Calculated properties

Calculations on CaMnO₄Sr [I4mm, #107] with r²SCAN+U yield a C11 of 286 GPa, a C12 of 76.7 GPa, a C13 of 81.6 GPa, a C33 of 267 GPa, a C44 of 78.1 GPa and a C66 of 96.4 GPa.
With DFT (r2SCAN), we obtain for β-As₂Cu₂O₇ a C11 of 76.1 GPa, a C12 of 42.8 GPa, a C13 of 63.8 GPa, a C22 of 230 GPa, a C23 of 122 GPa and a C33 of 203 GPa.
Calculations on Fe₃Ta₅ [P6₃/mcm, #193] with DFT (r2SCAN) yield an average QTAIM atomic volume of Ta of 15.6 Å³ and an average QTAIM atomic volume of Fe of 15.2 Å³.
With DFT (r2SCAN), we obtain for Cs2CdPdF6 [I4/mmm] a non-SOC r2SCAN band gap of 1.51 eV.
Calculations on BrOV [Pmmn, #59] with r²SCAN+U+rVV10 yield a linear pressure coefficient of E_g of -12.0 meV/GPa, a calculated dE_g/d ln V of 0.40 eV, a calculated volume deformation potential of the minimum direct band gap of 0.14 eV, a slope of ln(magnetic moment) vs. ln(volume) of 0.05 and a bulk modulus of 33.1 GPa.
Calculations on CoLa₆Ni₂ [P2₁/c, #14] with DFT (r2SCAN) yield a ħω_p of 1.87 eV, a Fermi velocity v_F (rms) of 1.97 ×10⁵ m/s, a figure of merit ρ_0λ of 30.5 ×10⁻¹⁶ Ω m², a minimum plasma frequency of 1.67 eV, a Drude plasma energy (maximum over directions) of 2.00 eV and a ρλ along the most favorable axis of 26.7 ×10⁻¹⁶ Ω m².
Calculations on Ag₈GaZn₂ [C2/m, #12] with DFT (r2SCAN) yield an interband ε_2 averaged over 800–2500 nm of 35.
With DFT (r2SCAN), we obtain for BaCdO₇V₂ [Pnma, #62] a volumetric mass density of 4.72 g/cm^3.
With DFT (r2SCAN), we obtain for MnMoTa₄ [P4/mmm, #123] an interband contribution to ε_2 at 0.5 eV of 51, an interband contribution to ε_2 at 0.75 eV of 34, an interband contribution to ε_2 at 1 eV of 26, an interband contribution to ε_2 at 1.25 eV of 32, an interband contribution to ε_2 at 1.5 eV of 36 and an interband contribution to ε_2 at 2 eV of 29.
With DFT (r2SCAN), we obtain for Ga₂Nb [Pnma, #62] a C11 of 282 GPa, a C12 of 121 GPa, a C13 of 69.6 GPa, a C22 of 248 GPa, a C23 of 76.6 GPa and a C33 of 234 GPa.
Calculations on BiSnY [Cmcm, #63] with r²SCAN+rVV10 yield an interband contribution to ε_2 at 3 eV of 15 and an interband contribution to ε_2 at 5 eV of 7.3.
Calculations on Tl2HgPaI6 [R3] with r²SCAN+rVV10 shifted to the HSE06 gap yield a direct optical absorption onset E_onset at 1 μm⁻¹ of 4.12 eV, a calculated E_onset − E_g of 1.04 eV, a direct optical absorption onset E_onset at 10 μm⁻¹ of 4.84 eV, a coefficient of direct absorption for 589 nm light of 0.00 per μm and a limiting efficiency of a 0.5-micrometre-thick solar cell based on the direct absorption spectrum of 0.4 %.